Simulation summary

According to DFT (r2SCAN), D03 AlCu₃ ((001) biaxial strain, ε = +2.4%) has a ρ_0λ within the basal plane of 7.103 10⁻¹⁶ Ω m² and a (ρλ)_c of 7.239 10⁻¹⁶ Ω m².